| Crystal | Case | Theory | Remark | Molecular adsorption energy (negative if bound) [eV] |
|---|---|---|---|---|
| amorphous SiO₂ with Si-bound CH₃ groups at an areal density of 4.1 nm⁻² | butanethiol adsorbed, 1.45 nm² periodic slab model | optB88-vdW//r²SCAN+rVV10 | not checked against measurements; one patch of a glass that a learned potential made; the slab may have a lower form | -0.81 |
| pristine W(110) | TaCl5 adsorbed on a full inhibitor layer of aniline (bound by aniline → C6H6N* + ½ H2; 2.0 per nm²), less one molecule per cell,, 1.48 nm² periodic slab model | rev-vdW-DF2//r²SCAN+rVV10 | not checked against measurements | -4.40 |
| pristine Mo(110) | MoF6 adsorbed, 1.12 nm² periodic slab model | RPBE//r²SCAN+rVV10 | not checked against measurements | -1.41 |
| pristine Cu(111) | RuO4 adsorbed on a full inhibitor layer of trichloro(propyl)silane (bound by Si(nPr)Cl3 → SiC3H7Cl2* + Cl*; 2.0 per nm²), less one molecule per cell,, 1.48 nm² periodic slab model | optB88-vdW//r²SCAN+rVV10 | not checked against measurements | -2.74 |
| amorphous Ta₂O₅ film surface with an areal OH density of 4.7/nm² | bis(acetylacetonato)dioxomolybdenum adsorbed, 1.27 nm² periodic slab model | ωB97M-V//r²SCAN+rVV10 | not checked against measurements; one patch of a glass that a learned potential made; the slab has a lower form | -1.93 |
| amorphous HfO₂ film surface with an areal OH density of 6.7/nm² | tetrakis(dimethylamido)hafnium adsorbed on a full inhibitor layer of 1,2,4-triazole (bound by triazole + OH* → C2H2N3* + H2O; 4.2 per nm²), 1.19 nm² periodic slab model | r²SCAN+rVV10 | not checked against measurements; one patch of a glass that a learned potential made | -1.33 |
| a-Si₃N₄ with 4.3 NH₂/nm² and 4.3 NH/nm² | bis(ethylbenzene)molybdenum adsorbed on a full inhibitor layer of acetylacetone (enol) (bound by Hacac + NH2* → C5H7O2* + NH3; 3.4 per nm²), less one molecule per cell,, 1.16 nm² periodic slab model | HSE06-D3(BJ)//r²SCAN+rVV10 | not checked against measurements; crowded by its periodic images; one patch of a glass that a learned potential made; the slab has a lower form | -0.89 |
| bare Ru(0001) | p-toluidine adsorbed, 1.01 nm² cell | RPBE//r²SCAN+rVV10 | not checked against measurements | -0.76 |